First-principles data

tetragonal TiWRu3Co3 in P4mm, neutral vacant Ti site, supercell size: 32 atoms / PBEsol / density of electronic states g(E) within roughly 0.4 eV on either side of the Fermi level 1.214 states/eV per atom
trigonal ordered InP0.5Sb0.5 in P3m1 / r2SCAN / density of electronic states g(E) within roughly 0.4 eV on either side of the Fermi level 0.051 states/eV per atom
orthorhombic Ta2W in Cmcm, (001)-oriented surface, 9.2 Å thick layer / PBEsol / vacuum work function 4.89 eV
Mg7AgSi4 in Cm, middle pair / r2SCAN / density of electronic states g(E) within roughly 0.4 eV on either side of the Fermi level 0.265 states/eV per atom
monoclinic MoPt4Ni3 in C2/m, Ni-site Co (next to 4 Mo and 8 Pt), 1 out of 12 / r²SCAN+rVV10 (remark: doubtful: it includes the strain energy of another functional's geometry) / substitutional energy -0.07 eV
rhombohedral Nb8RuIr3Co12 in R-3m / SevenNet-l3i5 (machine-learned potential) / E_form -0.24 eV per atom
antifluorite potassium hexabromoiridate(IV) / r²SCAN+SOC / calculated band gap 0.00 eV
Ni3Pb2S2 in R-3m, Zn substituting for Ni, 1 in 12 / MACE-MPA-0 (machine-learned potential) / substitutional energy 1.05 eV